crystal, symmetry, system, lab value, theory, remark, result
TaVO4, "P21212, No. 18", (011) slab, -, the study of adsorption in HSE06+D4 (starting from r2SCAN+rVV10's structures), -, HSE06-D4 Ead of H 0.18 eV
Ni3GaSb, "Pnma, No. 62", -, "Ni3GaSb (ε, hexagonal, P63/mmc): density = 8.56 g/cm³ (calculated from lattice parameters, X-ray density)", hybrid DFT (HSE06), -, mass density 8.81 g/cm3; decomposition energy (negative if stable) 9 meV/atom
Zr21S8, "I4/m, No. 87", (410) slab, -, DFT (r2SCAN), perhaps lowered by a distortion, surface formation energy 1.67 J/m²
Ca2PN3, Cmce, -, -, DD-RSH-CAM, -, theoretical band gap 4.67 eV
Ni3Pt13Cu2, "P-31m, No. 162", -, -, DFT (r2SCAN), -, mass density 18.26 g/cm3; decomposition energy (negative if stable) 4 meV/atom; E_coh 5.43 eV/atom; electronic DOS g(EF) 0.66 per eV per atom
Sn(SO4)2, "Pc, No. 7", -, "Sn(SO4)2 (phase not stated): formation enthalpy = -393.4 kcal/mol (single crystal, 298 K)", hybrid DFT (HSE06), -, formation energy per atom -1.36 eV/atom
Mn4CoAs4, I4/m, -, -, DFT (r2SCAN), -, net spin moment 0.00 μB/atom
AgMg2AlS4, "I-4, No. 82", (103) slab, -, DFT (r2SCAN), -, surface formation energy 0.71 J/m²
MgBeSi2P4, "I-4, No. 82", -, -, HSE06 with spin-orbit coupling, -, theoretical band gap 1.95 eV
MgNi7Sn4O16, "R-3m, No. 166", (10-11) slab, -, DFT (r2SCAN), may be polar, surface formation energy 1.62 J/m²
InGa3Sb3As, "Pmn21, No. 31", -, -, hybrid DFT (HSE06), -, theoretical band gap 0.58 eV
MgZn3TeS3, "P3m1, No. 156", -, -, hybrid DFT (HSE06), -, theoretical Eg (direct) 1.50 eV; theoretical electronic band gap Eg with SOC included 1.18 eV
PbFe7Sc15InS32, Cm, -, -, hybrid DFT (HSE06), -, theoretical band gap 1.36 eV
Cs4NiPtAs4, Pnnm, -, -, hybrid DFT (HSE06), -, theoretical Eg (direct) 1.76 eV; theoretical electronic band gap Eg with SOC included 1.52 eV
Ca2SnSe3, "C2/m, No. 12", -, -, DFT (r2SCAN), -, formation energy per atom -1.65 eV/atom
Al4V2O9, P-3c1, -, -, hybrid DFT (HSE06), -, theoretical Eg (direct) 2.62 eV; mass density 4.34 g/cm3; decomposition energy (negative if stable) 32 meV/atom
Ir8Zn4GaSi3, "P1, No. 1", -, -, DFT (r2SCAN), -, modulus of rigidity (G) 90 GPa; E-modulus 240 GPa
Ba3V2O8, R-3m, -, -, DFT (r2SCAN), -, self-trapping energy EST of a hole 0.58 eV; STH level depth 1.49 eV
TcPt4, "P63/mmc, No. 194", no spin, -, DFT (r2SCAN), -, formation energy per atom -0.09 eV/atom
Zn3Ga6Ge3As4P8, "C2, No. 5", -, -, DFT (r2SCAN), -, net spin moment 0.00 μB/atom
PrO(NO3), "P-62c, No. 190", (10-10) slab, -, "HSE06, as a correction to r2SCAN", 4f levels left out, EA (HSE06) 2.66 eV
Li3CuHgZnSnSiS8, "P1, No. 1", (010) slab, -, DFT (r2SCAN), -, surface formation energy 0.25 J/m²
AgIn2AsSe2, "I-4m2, No. 119", -, -, r2SCAN+rVV10, -, volume per atom 27.8 A^3/atom
RbAlSi, P4/nmm, -, -, r2SCAN+rVV10, -, formation energy per atom -0.12 eV/atom
CrMoO4, "Cmmm, No. 65", -, -, r2SCAN+U, -, mass density 5.54 g/cm3; decomposition energy (negative if stable) -13 meV/atom
Na3In2V3O12, "Ia-3d, No. 230", "ion: H, by: interstitial, directions: 3", -, "a search for hops corrected in HSE06 (with a learned potential, which alone relaxed some or all structures)", -, energy barrier for interstitial hydrogen migration in three dimensions with the HSE06 hybrid functional 0.73 eV
Y3O2, P-3m1, -, -, DFT (r2SCAN), -, largest site-resolved magnetic moment 0.36 μB; magnetization 0.00 T; spin polarization ratio at the Fermi energy (absolute value) 0.00 %; ferromagnetic stabilization energy relative to the lowest competing magnetic order -5 meV per magnetic atom
Zr3Te4, P-3m1, -, -, r2SCAN+rVV10, -, volume per atom 26.5 A^3/atom
Hf2TaCl, "R-3m, No. 166", -, -, r2SCAN+rVV10, -, energy barrier for interlayer sliding 1.11 meV/Å^2; sliding energy barrier (higher value if there are two interlayer gaps) 1.11 meV/Å^2
BaLaGaHfO6, "R3, No. 146", -, -, hybrid DFT (HSE06), -, theoretical Eg (direct) 6.23 eV; theoretical electronic band gap Eg with SOC included 6.12 eV
ZrNiIr, P63/mmc, -, -, DFT (r2SCAN), -, bulk modulus K 221 GPa
Li3Ga6N7, R-3m, (0001) surface, -, DFT (r2SCAN), may be polar, surface formation energy 1.75 J/m²